First-principles data

AlMgY (P-62m), (10-10) face, 19.0 Å thin film
functional: HSE12s
calculated band gap: 0.00 eV

Al2Ir3Mo (P4/mmm), (101) face, 13.8 Å thin film
functional: r²SCAN+SOC
calculated band gap: 0.00 eV

Mg3VRh4 (R-3m), (10-10) surface, 3.7 Å film
functional: HISS
calculated band gap: 0.00 eV

AlGa3InP5 (Cm), (010) face, 5.9 Å thin film
functional: GGA-PBEsol
calculated band gap: 0.47 eV